| Crystal | Symmetry | System | measured | Theory | Remark | Result |
|---|---|---|---|---|---|---|
| monoclinic Zn4Ga6AlIn5 | C2/m | - | - | r2SCAN | - | electronic DOS in a window of about ±0.4 eV centered on the Fermi energy 0.357 states/eV per atom |
| monoclinic ZrTeSe4 | C2/m | neutral Te vacancy, 36-atom cell, μi = μi(pure element) | - | rVV10 | doubtful: the cell, or its vacuum, may be too small for this result | ΔEf 1.04 eV |
| tetragonal ordered ZnSe0.2Te0.8 | I-4m2 | - | - | PBEsol | without LO-TO splitting | highest optical phonon frequency at Γ 210 1/cm |
| hexagonal MoRu2 | P63/mmc | (0001)-oriented surface, 6.5 Å thick film | - | WC | doubtful: it includes the strain energy of another functional's geometry | surface energy per unit area 2.58 J m⁻² |
| monoclinic Pb5S2I6 | C2/m | two-dimensional structure, 3-layer slab | bulk Pb5S2I6 (C2/m): optical gap = 2.0 eV (single crystal, 298 K, approximate value, reflectance) | HSE12s | - | theoretical energy gap 2.48 eV |
| L12 MnNi3 | Pm-3m | Ge substituting for Ni, 1 in 24 | - | HSE06 | doubtful | net μ_spin per cell 47.17 μ_B |
| monoclinic ordered Hf0.5Ti0.5Ni | P21/m | (010)-oriented surface, 4.0 Å thick film | - | LDA | doubtful: it includes the strain energy of another functional's geometry | surface energy per unit area 2.30 J m⁻² |
| tetragonal SrPtAgGa2 | P4/nmm | (100)-oriented surface, 4.4 Å thick film | - | HSE12s | - | theoretical energy gap 0.00 eV |
| hcp Sn | P63/mmc | (0001)-oriented surface, 21.3 Å thick film | Sn (γ): work function = 4.38 eV (outgassed surface, photoelectric threshold) | LDA+SOC | - | vacuum work function 4.22 eV |
| trigonal SrBeSbH | P3m1 | (11-20)-oriented surface, 12.6 Å thick film | - | HISS+SOC | - | ionisation energy 4.62 eV |
| tetragonal PtAuAgZn | P4mm | - | - | HSE12s | - | electronic DOS in a window of about ±0.4 eV centered on the Fermi energy 0.235 states/eV per atom |
| alpha-Co2Si | - | - | - | PBEsol+DMFT | - | highest long-lived on-site d-electron moment in the paramagnetic (PM) phase 0.278 μ_B; largest instantaneous d-electron local moment 1.397 μ_B |